[ωB97M-V/SMD//B3LYP-D4] aqueous Si-Ge scission with OH⁻ as the etching species (Si(OH)3-Ge(SiH3)3 cluster for SiGe), 3 added explicit waters, c(etchant) = 1 mol/L, along the associative path (remark: this method missed its lab check): electronic energy change from the isolated reactants to the product complex = -164.7 kJ mol⁻¹
[ωB97M-V/SMD//B3LYP-D4] W-O bond breaking by H2SO4(aq) in WO3 modeled as a WO2(OH)-OWO2OH cluster, with 3 extra waters treated explicitly, 1 mol L⁻¹ preassembled etchant, metal first coordinates the incoming group (remark: this method missed its lab check; includes the metal's uptake of water; the metal may hold too few waters; forms with a further bridge, which can be much lower, were left out): electronic energy change from the isolated reactants to the product complex = -97.0 kJ mol⁻¹
[ωB97M-V/SMD//B3LYP-D4] cluster-model (Si10, H-capped, (100)-like) edge Si(OH)2-Si bond under oxidation by H2O2 with F⁻ in aqueous solution, microsolvated by 3 additional waters, 1 M etchant with its components preassociated, oxidation via a stepwise route (remark: this method missed its lab check): electronic energy change from the isolated reactants to the product complex = -574.9 kJ mol⁻¹
[ωB97M-V/SMD//B3LYP-D4] Ga-As bond breaking by H2SO4(aq) in GaAs modeled as a Ga(OH)2(H2O)-AsH2 cluster, with 3 extra waters treated explicitly, 1 mol L⁻¹ preassembled etchant, metal first coordinates the incoming group (remark: this method missed its lab check; includes the metal's uptake of water; the metal may hold too few waters): electronic energy change from the isolated reactants to the product complex = -121.3 kJ mol⁻¹
[ωB97M-V/SMD//B3LYP-D4] N(CH3)4⁺-assisted Ge–Si cleavage by aqueous OH⁻ in the GeH(OH)2-SiH3 model of SiGe, 3 extra explicit H2O, [preassociated etchant] = 1 M, associative mechanism (remark: this method missed its lab check): electronic energy change from the isolated reactants to the product complex = -77.9 kJ mol⁻¹